gaseous NsBu2, name: di-sec-butylaminyl radical by ωB97M-V//ωB97X-D3(BJ) => N 2p weight in the hole orbital created by vertical ionization 72 %, C 2p weight in the hole orbital created by vertical ionization 19 %, H 1s weight in the hole orbital created by vertical ionization 6 %, √⟨r²⟩ of the orbital emptied upon vertical ionization 1.6 Å